Computed values

Q: What does r2SCAN meta-GGA give for S3SnSr in Cmcm (at T = 600 K)?
A: The 50% quantile of the κ_L-weighted phonon frequency distribution for a 100 nm grain size is 63 cm-1 and the 90% quantile of the κ_L-weighted phonon frequency distribution for a 100 nm grain size is 159 cm-1.

Task: estimate the r2SCAN meta-GGA result for ordered Mg0.75Zn0.25O in R-3m (at T = 600 K).
Answer: 50% quantile of the κ_L-weighted phonon frequency distribution for a 100 nm grain size 236 cm-1 and 90% quantile of the κ_L-weighted phonon frequency distribution for a 100 nm grain size 439 cm-1

Q: What does r2SCAN meta-GGA give for BrH2O6RbSe2Zn in P2/c (at T = 300 K)?
A: The 50% quantile of the κ_L-weighted phonon frequency distribution for a 100 nm grain size is 38 cm-1 and the 90% quantile of the κ_L-weighted phonon frequency distribution for a 100 nm grain size is 180 cm-1.

Q: What does r²SCAN+U give for manganite (manganese(III) oxide hydroxide) (at T = 600 K)?
A: The 50% quantile of the κ_L-weighted phonon frequency distribution for a 100 nm grain size is 124 cm-1 and the 90% quantile of the κ_L-weighted phonon frequency distribution for a 100 nm grain size is 290 cm-1.

Task: estimate the r²SCAN+U result for NiTeO4 in P21/c (at 600 K).
Answer: 50% quantile of the κ_L-weighted phonon frequency distribution for a 100 nm grain size 108 cm-1 and 90% quantile of the κ_L-weighted phonon frequency distribution for a 100 nm grain size 233 cm-1

Task: estimate the r2SCAN meta-GGA result for S2Zr9 in I41/amd (at T = 600 K).
Answer: 50% quantile of the κ_L-weighted phonon frequency distribution for a 100 nm grain size 53 cm-1 and 90% quantile of the κ_L-weighted phonon frequency distribution for a 100 nm grain size 131 cm-1

Q: What does r2SCAN meta-GGA give for CaMg2O6Te in R3 (at T = 600 K)?
A: The 50% quantile of the κ_L-weighted phonon frequency distribution for a 100 nm grain size is 90 cm-1 and the 90% quantile of the κ_L-weighted phonon frequency distribution for a 100 nm grain size is 228 cm-1.

Task: estimate the r2SCAN meta-GGA result for lanthanum(III) molybdate in C2/c (at T = 600 K).
Answer: 50% quantile of the κ_L-weighted phonon frequency distribution for a 100 nm grain size 46 cm-1 and 90% quantile of the κ_L-weighted phonon frequency distribution for a 100 nm grain size 355 cm-1

Task: estimate the r2SCAN meta-GGA result for Ba6Nb4O18Sn in R-3m (at T = 600 K).
Answer: 50% quantile of the κ_L-weighted phonon frequency distribution for a 100 nm grain size 61 cm-1 and 90% quantile of the κ_L-weighted phonon frequency distribution for a 100 nm grain size 316 cm-1

Task: estimate the r2SCAN meta-GGA result for Al3CrMg2S8 in R-3m (at T = 300 K).
Answer: 50% quantile of the κ_L-weighted phonon frequency distribution for a 100 nm grain size 97 cm-1 and 90% quantile of the κ_L-weighted phonon frequency distribution for a 100 nm grain size 260 cm-1

Q: What does r2SCAN meta-GGA give for K2O12P4Sr in I-4 (at T = 300 K)?
A: The 50% quantile of the κ_L-weighted phonon frequency distribution for a 100 nm grain size is 50 cm-1 and the 90% quantile of the κ_L-weighted phonon frequency distribution for a 100 nm grain size is 297 cm-1.

Q: What does r2SCAN meta-GGA give for Cs3GdO6Sb2 in P-3m1 (at T = 300 K)?
A: The 50% quantile of the κ_L-weighted phonon frequency distribution for a 100 nm grain size is 42 cm-1 and the 90% quantile of the κ_L-weighted phonon frequency distribution for a 100 nm grain size is 184 cm-1.

Q: What does r2SCAN meta-GGA give for calcium tellurate in Pbcn (at T = 300 K)?
A: The 50% quantile of the κ_L-weighted phonon frequency distribution for a 100 nm grain size is 70 cm-1 and the 90% quantile of the κ_L-weighted phonon frequency distribution for a 100 nm grain size is 224 cm-1.

Task: estimate the r2SCAN meta-GGA result for IrMnSnTi in F-43m (at T = 600 K).
Answer: 50% quantile of the κ_L-weighted phonon frequency distribution for a 100 nm grain size 44 cm-1 and 90% quantile of the κ_L-weighted phonon frequency distribution for a 100 nm grain size 147 cm-1

Q: What does r2SCAN meta-GGA give for 4H-zinc monoselenide (at T = 300 K)?
A: The 50% quantile of the κ_L-weighted phonon frequency distribution for a 100 nm grain size is 68 cm-1 and the 90% quantile of the κ_L-weighted phonon frequency distribution for a 100 nm grain size is 130 cm-1.

Q: What does r²SCAN+rVV10 give for S3SbSc in P21/m (at T = 600 K)?
A: The 50% quantile of the κ_L-weighted phonon frequency distribution for a 100 nm grain size is 51 cm-1 and the 90% quantile of the κ_L-weighted phonon frequency distribution for a 100 nm grain size is 169 cm-1.